Calculated properties

hybrid DFT (HSE06) gives olivine-type CaMnSiO$_{4}$ a largest site-resolved magnetic moment of 4.26 μ_B, a net magnetization of 0.00 T and a min(E$_{non}$-FM) − E$_{FM}$ of -8 meV per magnetic atom.
DFT (r2SCAN) gives tetragonal LaRh$_{2}$Sb$_{2}$ (P4/nmm, tetragonal) (remark: the magnetic order is undecided) a largest site-resolved magnetic moment of 0.40 μ_B, a net magnetization of 0.00 T, a spin polarization ratio at the Fermi energy (absolute value) of 0.00 % and a min(E$_{non}$-FM) − E$_{FM}$ of -1 meV per magnetic atom.
DFT (r2SCAN) gives cubic Y$_{2}$V$_{2}$O$_{7}$ (Fd$\bar{3}$m, cubic) a largest site-resolved magnetic moment of 0.83 μ_B, a net magnetization of 0.19 T, a spin polarization ratio at the Fermi energy (absolute value) of 100 % and a min(E$_{non}$-FM) − E$_{FM}$ of 9 meV per magnetic atom.
r²SCAN+U predicts that tetragonal MgNiMnO$_{4}$ (P4$_{1}$22, tetragonal) has a largest site-resolved magnetic moment of 2.61 μ_B, a net magnetization of 0.16 T and a min(E$_{non}$-FM) − E$_{FM}$ of -18 meV per magnetic atom.
DFT (r2SCAN) predicts that trigonal W$_{5}$MnB$_{18}$ (P3m1, trigonal) has a largest site-resolved magnetic moment of 1.99 μ_B, a net magnetization of 0.00 T, a spin polarization ratio at the Fermi energy (absolute value) of 0.00 % and a min(E$_{non}$-FM) − E$_{FM}$ of -24 meV per magnetic atom.
DFT (PBEsol) gives orthorhombic Y$_{3}$Al$_{4}$ (Immm, orthorhombic) (remark: the magnetic order is undecided) a largest site-resolved magnetic moment of 0.12 μ_B, a net magnetization of 0.05 T, a spin polarization ratio at the Fermi energy (absolute value) of 22 % and a min(E$_{non}$-FM) − E$_{FM}$ of 2 meV per magnetic atom.
r²SCAN+rVV10 predicts that CoGa11Se30 (P1) (remark: the magnetic order is undecided) has a largest site-resolved magnetic moment of 1.89 μ_B, a net magnetization of 0.02 T and a min(E$_{non}$-FM) − E$_{FM}$ of 0.0 meV per magnetic atom.
DFT (r2SCAN) gives rhombohedral Mg$_{2}$NiIrO$_{6}$ (R3, rhombohedral) a largest site-resolved magnetic moment of 1.30 μ_B, a net magnetization of 0.12 T and a min(E$_{non}$-FM) − E$_{FM}$ of -207 meV per magnetic atom.